We ran r2SCAN on CaY$_2$Te$_4$ in R$\bar{3}$m and found that its electronic permittivity by r2SCAN is 7.35.

When BeGe$_{20}$Si$_{10}$N$_{40}$ in Pm is calculated with r2SCAN, the electronic permittivity by r2SCAN is 4.66.